C14 TaCr2(10-10) slab, 4.2 Å thick / DFT-PBEsol (remark: doubtful) / density of states within about 0.2 eV of the Fermi level: 1.593 states/eV per atom
rhombohedral WMoC(11-20) slab (R3m), 6.0 Å thick / optB88-vdW / density of states within about 0.2 eV of the Fermi level: 0.824 states/eV per atom
trigonal W2MoTaN4(11-20) slab (P3m1), 4.3 Å thick / DFT-PBE / density of states within about 0.2 eV of the Fermi level: 0.596 states/eV per atom
YCu (Pm-3m), (110) surface, 7.3 Å film / DFT-PBE / density of states within about 0.2 eV of the Fermi level: 0.917 states/eV per atom
TiAl4 (C2/m), (110) surface, 9.0 Å film / DFT-PBE / density of states within about 0.2 eV of the Fermi level: 0.668 states/eV per atom
rhombohedral K4ZnCSe(11-20) slab (R3m), 13.8 Å thick / r²SCAN+SOC (remark: doubtful) / density of states within about 0.2 eV of the Fermi level: 0.144 states/eV per atom
IrSi, (100) film, about 8 Å thick, with Cu for the outermost Si / DFT-PBE / density of states within about 0.2 eV of the Fermi level: 0.644 states/eV per atom
TiSi (titanium monosilicide), thin (001)-oriented layer, roughly 10 Å in thickness, outermost Si sites occupied by Pt / DFT-PBEsol / density of states within about 0.2 eV of the Fermi level: 0.985 states/eV per atom / largest spin moment on one atom: 0.000 μB
monoclinic Ti2SiGe (C2/m) / DFT-PBE / density of states within about 0.2 eV of the Fermi level: 0.562 states/eV per atom / mean Fermi velocity: 3.220 10⁵ m/s
PtCu, thin (11-20)-oriented layer, thickness ≈ 10 Å, indexed as {110} in the underlying cubic cell, Co substituted for the outermost Cu / RPBE / density of states within about 0.2 eV of the Fermi level: 0.761 states/eV per atom / spin polarisation near the Fermi level: -43.46 % / largest spin moment on one atom: 2.098 μB
Li2Si (R-3m) / DFT (LDA) / density of states within about 0.2 eV of the Fermi level: 0.181 states/eV per atom
NbH (I4/mmm), (001) surface, 11.8 Å film / DFT-PBEsol / density of states within about 0.2 eV of the Fermi level: 0.862 states/eV per atom
cubic MnSe2 (manganese diselenide) (Pa-3), (001) surface, 11.6 Å thick / DFT (r2SCAN) (remark: not the ground state) / density of states within about 0.2 eV of the Fermi level: 0.373 states/eV per atom / spin polarisation near the Fermi level: 28.09 % / largest spin moment on one atom: 3.566 μB
CsCl-type MgAu(110) slab, 4.6 Å thick / DFT-PBEsol (remark: doubtful) / density of states within about 0.2 eV of the Fermi level: 0.440 states/eV per atom
W2Mo (P-3m1), (10-10) surface, 11.6 Å film / DFT (LDA) / density of states within about 0.2 eV of the Fermi level: 0.670 states/eV per atom
δ′-LiAl3 (Pm-3m), (111) surface, 4.6 Å film / LDA (VWN) (remark: doubtful) / density of states within about 0.2 eV of the Fermi level: 0.439 states/eV per atom
CsY, thin (10-10)-oriented layer, roughly 8 Å in thickness, outermost Cs sites occupied by Na / DFT (LDA) / density of states within about 0.2 eV of the Fermi level: 1.412 states/eV per atom
orthorhombic TiRuO4 (Cmmm) / DFT (r2SCAN) / density of states within about 0.2 eV of the Fermi level: 0.389 states/eV per atom / spin polarisation near the Fermi level: -91.54 % / largest spin moment on one atom: 1.151 μB
cubic Li2AgPb(110) slab (F-43m), 9.4 Å thick / DFT (LDA) / density of states within about 0.2 eV of the Fermi level: 0.389 states/eV per atom
rhombohedral TaSeS (R3m), two-dimensional (2D) nanosheet, 2 layers thick / PBE+D3(BJ) / density of states within about 0.2 eV of the Fermi level: 0.665 states/eV per atom
anti-ThCr2Si2-type Ce2BiO2 / DFT-PBE / density of states within about 0.2 eV of the Fermi level: 2.129 states/eV per atom / spin polarisation near the Fermi level: 85.33 % / largest spin moment on one atom: 0.637 μB
orthorhombic NbPt2(010) slab (Immm), 8.0 Å thick / DFT-PBEsol / density of states within about 0.2 eV of the Fermi level: 0.766 states/eV per atom
orthorhombic NbMo(010) slab (Cmmm), 13.8 Å thick / AM05 / density of states within about 0.2 eV of the Fermi level: 0.794 states/eV per atom
hexagonal Cu3Ga(0001) slab (P6_3/mmc), 6.4 Å thick / PW91 / density of states within about 0.2 eV of the Fermi level: 0.431 states/eV per atom
monoclinic ScBN2 (C2/m) / DFT-PBE / density of states within about 0.2 eV of the Fermi level: 0.123 states/eV per atom
eta-AuSn4(001) slab (Ccce), 10.0 Å thick / DFT-PBEsol (remark: doubtful) / density of states within about 0.2 eV of the Fermi level: 0.515 states/eV per atom
trigonal Ta2NbC3(10-10) slab (P-3m1), 8.2 Å thick / optB88-vdW / density of states within about 0.2 eV of the Fermi level: 0.354 states/eV per atom
FePd (R-3m), (11-20) surface, 6.7 Å film / DFT (LDA) / density of states within about 0.2 eV of the Fermi level: 0.944 states/eV per atom / spin polarisation near the Fermi level: -66.10 % / largest spin moment on one atom: 3.083 μB
tetragonal NaPb(110) slab (P4/mmm), 11.9 Å thick / PBE+SOC / density of states within about 0.2 eV of the Fermi level: 0.453 states/eV per atom
isoferroplatinum (Pt3Fe), (111) surface, 6.7 Å thick / DFT (r2SCAN) (remark: not the ground state) / density of states within about 0.2 eV of the Fermi level: 0.827 states/eV per atom / spin polarisation near the Fermi level: -32.17 % / largest spin moment on one atom: 3.510 μB
α-Sr2VO4(001) slab, 18.8 Å thick / DFT (r2SCAN) / density of states within about 0.2 eV of the Fermi level: 0.317 states/eV per atom / spin polarisation near the Fermi level: 94.29 % / largest spin moment on one atom: 0.798 μB
tetragonal HfTi2Fe(110) slab (P4/mmm), 4.2 Å thick / DFT (LDA) (remark: doubtful) / density of states within about 0.2 eV of the Fermi level: 1.316 states/eV per atom